## cubic Cs2NbO6Sb (Fm-3m, #225)
DFT-LDA results
remark: doubtful: the cell and its end members may not have kept one structure
E_mix (ref. CsSbO3 and CsNbO3, both Pm-3m): -45.92 meV atom⁻¹